With rev-vdW-DF2, we obtain for the reaction SiH3SiHSiH3* → SiH3SiH* + SiH3* on Mo/Si-terminated tetragonal MoSi2(110) (remark: not checked against measurements; an adsorbate has partly split) a reaction energy relative to isolated adsorbed species, without coadsorbate interactions of 0.05 eV. With r²SCAN+rVV10, we obtain for the reaction P-O + H2 → P-H + H-O of one molecule with one P-O bond in borophosphosilicate glass with a 3:2:14 molar ratio of boron to phosphorus to silicon (model composition Si28B6P4O75) (minimum over the sampled bonds of this type) (remark: this method missed its lab check on reaction energies; the glass is a bond-switching model) an energy of the product minus that of the free molecule plus the empty glass of -0.23 eV. Calculations on the reaction Hf(MeCp)2Me(OMe) → C14H19HfO* + H* (by C-H scission; Hf(MeCp)2Me(OMe) = methoxo(methyl)bis(methylcyclopentadienyl)hafnium) at a full inhibitor layer of acetic acid (bound by AcOH → C2H3O2* + ½ H2; 7.4 per nm²), less one molecule per cell, on bare (110) face of tungsten (1.48 nm² supercell) with optB88-vdW//r²SCAN+rVV10 (remark: not checked against measurements; a product has no bond to the surface, and might desorb) yield a reaction energy from the separated reactants to the adsorbed products of 0.67 eV. Calculations on the reaction BH3(g) → BH2* + H* (dissociative adsorption; BH2 goes to the Sb atom and H to the Si atom) at the two atoms of one dimer (bare Si and bare Sb) on clean Si(001)-2×1 (2.36 nm² cell) with HSE06-D3(BJ)//r²SCAN+rVV10 (remark: not checked against measurements; other bonds change too) yield a product energy referenced to the separated reactants of -1.48 eV. Calculations on the reaction cyclo[C(CH2CH3)CH2CHCHCHCH]* → PhEt* + H* on Mo(110) (PhEt: ethylbenzene) with optB88-vdW//rev-vdW-DF2 (remark: not checked against measurements) yield a reaction energy relative to isolated adsorbed species, without coadsorbate interactions of -0.99 eV. With r²SCAN+rVV10//rev-vdW-DF2, we obtain for the reaction RuCl(CO)3* → RuCl(CO)2* + CO* on Ru(0001) (remark: this method puts whole depositions too far uphill) a reaction energy relative to isolated adsorbed species, without coadsorbate interactions of 0.27 eV. Calculations on the reaction O-H* + Hf(NMe2)4 → O-Hf(NMe2)3* + HNMe2 (Hf(NMe2)4 = tetrakis(dimethylamido)hafnium) at a full inhibitor layer of butanethiol (bound by BuSH + OH* → C4H9S* + H2O; 2.7 per nm²) on a-TiO2 with an OH site density of 4.1 sites/nm² (1.46 nm² supercell) with optB88-vdW//r²SCAN+rVV10 (remark: not checked against measurements; a surface atom is drawn up, over an unknown barrier; one patch of a glass that a learned potential made) yield a reaction energy from the separated reactants to the adsorbed products of -2.15 eV and an energy of the separated products relative to the separated reactants of -1.22 eV. Calculations on breakup of surface-bound B2 into 2 adsorbed B on Al3Ta(110) terminated by Al with RPBE//rev-vdW-DF2 (remark: not checked against measurements) yield a reaction energy relative to isolated adsorbed species, without coadsorbate interactions of 1.69 eV. With optB88-vdW//r²SCAN+rVV10, we obtain for the reaction Hf(NMe2)4 → C8H23HfN4* + H* (by C-H scission, on the surface's metal atoms; Hf(NMe2)4 = tetrakis(dimethylamido)hafnium) at a full inhibitor layer of pyridine (bound by pyridine → C5H4N* + ½ H2; 4.5 per nm²), less one molecule per cell, on bare (100) face of TiN (1.78 nm² supercell) (remark: not checked against measurements) a reaction energy from the separated reactants to the adsorbed products of 1.28 eV. Calculations on the elementary step TaBr5* + SiH3* → TaBr4* + SiH3Br* on Si-terminated TaSi2(10-12) with r²SCAN+rVV10//rev-vdW-DF2 (remark: this method puts whole depositions too far uphill) yield a reaction energy relative to isolated adsorbed species, without coadsorbate interactions of 0.49 eV. Calculations on Al(CH3CH(CH2)CH3)3F* + TiF3* → Al(CH3CH(CH2)CH3)2F* + Ti(CH3CH(CH2)CH3)F3* on the Al-terminated Al3Ti(110) surface with RPBE//rev-vdW-DF2 (remark: this method puts whole depositions too far uphill) yield a reaction energy relative to isolated adsorbed species, without coadsorbate interactions of -0.51 eV. With r²SCAN+rVV10, we obtain for the etch step (*O)3Si(CH3) + HCl(g) → (*O)2SiCl(CH3) + *OH (HCl breaking the Si-O back bond) on amorphous SiO2 with 4.1 Si-CH3 per nm² (at the Si that starts bonded to O at 1.62, O at 1.64, O at 1.67 and C at 1.85 Å, whose 1.62 Å bond breaks, 1.45 nm² cell) (remark: not checked against measurements; may include the release of crowding strain; one patch of a glass that a learned potential made; one site of one small amorphous model) a relative energy of the product (separated reactants = 0) of 0.61 eV. Calculations on the elementary step Al(CH3)3Cl* + TiCl3* → Al(CH3)2Cl* + Ti(CH3)Cl3* on the Al-terminated (110) surface of γ-TiAl with r²SCAN+rVV10//rev-vdW-DF2 (remark: this method puts whole depositions too far uphill; the energy of spin polarization is rev-vdW-DF2's; the slab's lower magnetic state isn't used) yield a reaction energy relative to isolated adsorbed species, without coadsorbate interactions of -1.10 eV. Calculations on the reaction H* + H* → H2(g) (recombinative desorption) at neighbouring atoms of two dimers in one row (Ge-H and Ge-H) on H:Ge(001)-2×1 with one Sn atom paired with the first atom in its dimer (2.56 nm² surface cell) with rev-vdW-DF2//r²SCAN+rVV10 (remark: not checked against measurements) yield an energy change of reaction, final state = separated products of 1.12 eV, a ΔE_rxn (adsorbed products, before desorption) of 1.06 eV and an energy cost of desorbing the gaseous product from the surface of 0.06 eV. With RPBE//rev-vdW-DF2, we obtain for the surface reaction CH3CH(CH3)OH_ads → CH3CH(CH2)OH_ads + H_ads on single-crystal Rh(111) (remark: not checked against measurements) a reaction energy relative to isolated adsorbed species, without coadsorbate interactions of 0.27 eV. Calculations on the reaction SiH3CH3(g) → SiH2CH3* + H* (dissociative adsorption) at facing atoms of two dimer rows (bare Si and bare Si) on clean Si(001) 2×1 (2.36 nm² surface cell) with HSE06-D3(BJ)//r²SCAN+rVV10 (remark: not checked against measurements; a state with two lone dangling bonds may have a lower, spin-polarized form) yield a product energy referenced to the separated reactants of -2.15 eV.